the reaction ScBr3* → ScBr2* + Br* on Al/Sc-terminated Al3Sc(111) precovered with 10.3 H per nm², 1.16 nm² cell by RPBE//rev-vdW-DF2 (remark: the barrier may be too high, as the path starts above the reactants' lowest state; no saddle was found on the path) => energy barrier of the proposed pathway from the adsorbed reactant 1.00 eV, highest energy on the proposed pathway, relative to the vapor-phase reactant -0.33 eV, shift in the gas-referenced energy maximum of the proposed path relative to the clean surface 0.89 eV
2H-moly disulfide (P6₃/mmc), W on the Mo site next to a S-site vacancy, 2H polytype, at the measured lattice, charge 0, atom: W with 5 S at 2.36 to 2.39 Å, part of the defect by r2SCAN ΔSCF (remark: such values missed their lab check, which had only other elements) => ΔE_B(W 4f) relative to W_Mo (q = 0) -0.11 eV, initial-state component of the W 4f XPS chemical shift, referenced to tungsten substituting for molybdenum in the 0 charge state -0.02 eV, W 4f XPS shift due to final-state effects (referenced to tungsten substituting for molybdenum in the 0 charge state) -0.09 eV
monoclinic zirconium(IV) oxide (P2₁/c), vanadium on the Zr site, total magnetic moment 1 μB for q = +2 and 0 μB for q = +1 by DD-r2SCAN (remark: the same atoms are lower as another defect; from an extrapolated curve; such values missed their lab check) => Franck–Condon relaxation energy in charge state +2 after a vertical transition from charge state +1 1.16 eV, HR factor, q = +2, starting at the q = +1 geometry 29
otherwise clean InN(10-10), reaction GeH4(g) + NH2* → NH(GeH3)* + H2(g) (exchange with a surface group; the two bonds swap partners) at a surface In atom, a neighbouring N bears H, 1.61 nm² cell by rev-vdW-DF2//r2SCAN+rVV10 (remark: not checked against measurements; the surface rearranged as it relaxed) => E_ads before reaction (negative = bound) -0.35 eV, net reaction energy including product desorption, from separated reactants to separated products 0.19 eV, reaction energy to the adsorbed product state, referenced to the separated reactants, before desorption 0.09 eV, energy of desorption of the gaseous product 0.10 eV
diamond (carbon), O substitutional next to an O substitutional, charge -1, spin 1/2, about Cs symmetry, nucleus: C with 4 C at 1.48 to 1.55 Å, 1.48 Å from the atom with the most spin, mean of 2 alike by HSE => smallest-magnitude principal component of the carbon-13 HFC tensor -25.4 MHz, ¹³C hyperfine principal value A_2 (intermediate in magnitude) -28.4 MHz, largest-magnitude principal value of the ¹³C hyperfine tensor -29.2 MHz, core contribution to A_iso(¹³C) 3.47 MHz
a single Al adatom at a B step (with a triangular microfacet) of Zn(0001) by transition-state theory on RPBE with r2SCAN+rVV10's prefactor (remark: the same calculation in r2SCAN+rVV10 missed its lab check on barriers; the adatom is metastable, as it's lower once it enters or rearranges the surface) => step-edge diffusion hop rate per path along the lower side of the step at 25 °C 2.4e+09 s⁻¹, step-edge diffusion hop rate per path along the lower side of the step at 100 °C 1.1e+10 s⁻¹, step-edge diffusion hop rate per path along the lower side of the step at 250 °C 5.8e+10 s⁻¹, step-edge diffusion hop rate per path along the lower side of the step at 400 °C 1.5e+11 s⁻¹
the gas-phase dissociation Zr(tBu)(OMe)3 → Zr(tBu)(OMe)2 + OCH3 by B2GP-PLYP-D3(BJ)//ωB97X-D3(BJ) (remark: not checked against measurements) => bond dissociation energy (BDE) at 0 K 5.17 eV
the gas-phase abstraction InCl3 + GeH3 → InCl2 + GeH3Cl by ωB97X-D3(BJ) => partial atomic charge (Hirshfeld) on In in product 1 0.52 e, interatomic distance R(Ge-Cl) of the newly created bond in the second product 2.15 angstrom, Mayer's bond order for the new germanium-chlorine bond in the second-listed product 1.01, Hirshfeld charge of the germanium atom in the second product 0.33 e
wurtzite aluminium nitride, Ca on the Al site next to a N-site vacancy, charge +2, atom: N with 3 Al at 1.83 to 1.84 Å and 1 Ca at 2.21 Å, 2.2 Å from the defect by r2SCAN ΔSCF (remark: such values missed their lab check) => ΔE_B(N 1s) relative to the perfect crystal -0.22 eV, initial-state component of the nitrogen 1s XPS chemical shift, referenced to the defect-free host -0.11 eV, final-state contribution to the N 1s core-level shift relative to the perfect crystal -0.11 eV
polar o-phase (Pca21) HfO₂ (100) film with 6 layers of metal ions and vacuum on both sides, bulk P along [001], HCl surface density of 1 per 25 Å² on each of the two faces by HSE06 on r2SCAN+rVV10 geometries (remark: not checked against measurements; the bare film is only metastable) => integral adsorption energy per HCl, starting from the uncovered film (negative for exothermic uptake) -1.358 eV
V_N–Cl pair near the Al₂SiO₅/GaN(0001) heterointerface, depth 1.5 Å in the GaN, Ga-polar (0001) face against Al₂SiO₅, interface 1 by HISS (remark: one site in one model; not checked against measurements) => binding energy relative to an isolated Cl atom with the Fermi level at the conduction band minimum of GaN (positive = bound) -0.13 eV
amorphous Ga-Zn oxide (Ga:Zn = 1:1), O atom (bonded to 1 Ga and 2 Zn; 3.42 Å from the defect) at an O vacancy with one H 3.9 Å away (charge -1; as H on metal; the missing O was bonded to 3 Ga; the metals nearest to the vacant site are Ga at 1.3 Å, Ga at 1.5 Å, Zn at 1.8 Å, Zn at 3.2 Å and Zn at 3.3 Å) by r²SCAN (remark: not checked against measurements; a learned potential made the glass; metals trap two of the electrons; without the cell's charged background, about 0.2 eV higher per unit of positive charge; with the core hole its sign may differ) => O 1s binding energy shift without final-state effects, relative to the O average in the defect-free film -0.48 eV, initial-state ΔBE(O 1s) vs. the same atom without the defect -0.42 eV
elementary step *Al(N(CH₃)₂) → *Al + *N(CH₃)₂ on the Al termination of NiAl(100) by optB88-vdW//rev-vdW-DF2 (remark: this method puts whole depositions too far uphill) => Δ_rE for separately adsorbed species -0.45 eV
niobium monoarsenide (NbAs) (I4₁md), suspended (100)-oriented film, 1.73 nm in thickness,, 10-atomic-layer film with current flowing along [001] at 300 K by r²SCAN (remark: not checked against measurements; magnetic here, unlike the bulk, perhaps spuriously; functionals differ widely on its moments) => ballistic-limit G/W 2.20 G₀/nm, G_ballistic/A 0.0984 ×10¹⁵ S/m², bulk-normalized ballistic conductance per area 4.74, conductivity relative to bulk at the same constant relaxation time 3.41, percentage of ballistic conductance carried by majority-spin electrons 67 %
amorphous In-Ga oxide (In:Ga = 2:1), In atom (neighbours O at 2.08, 2.14, 2.17, 2.17, 2.24 and 2.29 Å; nearest metal Ga at 3.23 Å; 2.13 Å from the defect) at an O vacancy (charge +2; the missing O was bonded to 3 In; nearest metals In at 1.8 Å, In at 2.1 Å, In at 2.5 Å, In at 3.3 Å and Ga at 3.3 Å) by r2SCAN ΔSCF (remark: not checked against measurements; a learned potential made the glass; includes a lasting rearrangement of the glass; without the cell's charged background, about 0.2 eV higher per unit of positive charge) => In 3d core-level shift (CLS) from the mean In binding energy in the pristine film -0.47 eV
zinc-blende GaP (F-43m), O on P's site next to O on P's site, charge -2, C1 symmetry by PBEsol at r2SCAN's lattice (remark: the cell may be too small) => length of the shortest O–Ga bond at the defect center in a supercell of 64 lattice sites with single-k-point sampling 1.875 angstrom, average distance of 3 Ga neighbors from the defect's O having the longer nearest-Ga distance, 64-site supercell with one k-point 1.977 angstrom
clean Si₀.₅Ge₀.₅(100)-p(2×2) with buckled dimers, Si atom (in Cl3Si; bonded to 3 Cl, and to Ge of the surface) of reacted SiCl4 (split into Cl3Si (on Ge) and Cl (on Si)), θ = 0.82 nm⁻² by PBEsol ΔSCF on r2SCAN+rVV10 geometries (remark: not checked against measurements; one random arrangement of the alloy; other products may be lower) => Si 2p3/2 CLS relative to Si coordinated to 4 Cl in an isolated SiCl₄ molecule -2.91 eV
hydroxylated wurtzite ZnO(10-10), with 3.0 terminal OH, 3.0 bridging OH and 3.0 H2O per nm², C atom (in C2H5Zn; bonded to 3 H and C) of the adsorbed product of the step O-H* + ZnEt2 → O-ZnEt* + C2H6, coverage 0.75 per nm² by r2SCAN ΔSCF on r2SCAN+rVV10 geometries (remark: not checked against measurements; the product may have lower forms) => C 1s core-level shift (CLS) relative to C bonded to 3 H and C in gas-phase ZnEt2 -0.96 eV, initial-state part of the C 1s shift (relative to C bonded to 3 H and C in gaseous ZnEt2) -0.03 eV, screening contribution to the C 1s CLS vs. C bonded to 3 H and C in gas-phase diethylzinc -0.93 eV
polar orthorhombic (Pca21) HfO2 with Y on 6.25% of the cation sites and Nb on 6.25% of the cation sites, clamped to the polar phase's (001) plane at -2% biaxial strain, in its own lowest orientation, one quasi-random Hf28Y2Nb2O64 cell by r²SCAN (remark: not checked against measurements) => smallest pseudocubic lattice constant 4.942 angstrom, intermediate pseudocubic lattice parameter 5.152 angstrom, longest cell edge in the pseudocubic setting 5.274 angstrom
amorphous GaZnO_x (Ga/Zn = 2/1), Zn atom (bonded to 4 O; 2.62 Å from the defect) at interstitial H (charge +1; as a hydroxyl; nearest metals Ga at 2.4 Å, Zn at 2.5 Å, Zn at 2.6 Å, Ga at 2.8 Å and Ga at 3.1 Å) by HSE06 on r2SCAN geometries (remark: such values missed their lab check; a learned potential made the glass) => nuclear quadrupole coupling constant C_Q of ⁶⁷Zn 21.5 MHz
near-interface H_i at the GaN(11̄00)/SiO₂ interface, 5.3 Å deep on the GaN side of interface 1, q = +1 bonds to 1 N, q = -1 bonds to 3 Ga by HSE (remark: one site in one model; one charge is only metastable; its depth differs with its charge; this method missed its lab check; includes rebonding) => E_T,vert(0→+1) − E_V(GaN) -0.02 eV, E_relax after vertical transition (0 → +1) 3.65 eV, offset ΔQ of the potential energy minima in the configuration coordinate diagram, +1/0 7.0 amu^½ Å
dissociation of adsorbed CH₃CNCH₃ into adsorbed CH₃CNCH₂ and H on the Co/Si-terminated CoSi₂(110) surface by rev-vdW-DF2 (remark: this method missed its lab check) => activation energy from the adsorbed reactant 1.13 eV
subsurface S migration toward the (110) surface of Ta, sulfur at 1.6 atoms per nm², moving from its lowest energy minimum at depths of 2.15 to 4.3 Å to its lowest at depths up to 2.15 Å by r2SCAN+rVV10 + harmonic transition-state theory on rescaled rev-vdW-DF2 geometries and vibrations (remark: not checked against measurements; the saddle leads to a state with a displaced host atom) => lg(k/s⁻¹) at 200 °C -4.9, lg(k/s⁻¹) at 300 °C -1.7, lg(k/s⁻¹) at 400 °C 0.5
α-quartz GeO2 (P3121), Hf on Ge's site next to interstitial H, charge 0, spin 1/2, about C1 symmetry, nucleus: O with 2 Ge at 1.73 to 1.78 Å, 1.78 Å from the atom with the most spin by PBEsol on HSE06 geometries (remark: this charge is never the stable one) => Fermi contact hyperfine coupling a_iso of ¹⁷O -43.8 MHz, ¹⁷O dipolar hyperfine coupling T (A∥ = a_iso + 2T) -3.78 MHz, quadrupolar coupling constant χ of oxygen-17 -7.64 MHz, spin-up minus spin-down electron count in the atom's Voronoi cell 0.028 electrons